alpha-quartz silicon(IV) oxide, pair made of Ga replacing Si and Mg replacing Si (GaSi–MgSi), ground-state configuration in each charge state / r2SCAN meta-GGA (remark: depends on the cell's size; not checked against measurements) / pressure derivative of the (0/-1) level position above the valence-band maximum 103 meV/GPa / pressure dependence of the (0/-1) level depth below E$_C$, d(E$_C$ − E$_T$)/dP -10 meV/GPa
vanadium aluminium carbide (P6$_3$/mmc, #194), O at a vacancy trap on the C sublattice, nearest neighbors of O: 6 V / r2SCAN meta-GGA / shortest oxygen-vanadium distance 2.03 Å / O–vacancy distance (vacancy on the nearest ideal C site) 0.00 Å